At the r2SCAN+rVV10 with HSE06 band edges level, MoS₂ monolayer in contact with 1T-TaSe₂ (remark: this method failed a lab check: a barrier's change between two contacts, against spectra) shows an electron injection barrier of 0.825 eV and a hole injection barrier of 1.25 eV.
At the r2SCAN+rVV10 with HSE06 band edges level, I4/mcm CoSn2(101) on P63mc AlN(11-20), fit 4 (remark: this method failed a lab check: a barrier's change between two metals on one substrate) shows an electron injection barrier of 2.55 eV and a hole injection barrier of 3.09 eV.
According to r2SCAN+rVV10 with HSE06 band edges, monolayer TiS3 on Cu(100) (remark: the sheet didn't stay whole; this method failed a lab check: a barrier's change between two contacts, against spectra) has an electron injection barrier of 0.304 eV and a hole injection barrier of 0.811 eV.
According to r2SCAN+rVV10 with HSE06 band edges, Pd(111) on top of Cu₂SiS₃(010), fit 2 (remark: this method failed a lab check: a barrier's change between two metals on one substrate) has an electron injection barrier of 1.42 eV and a hole injection barrier of 1.09 eV.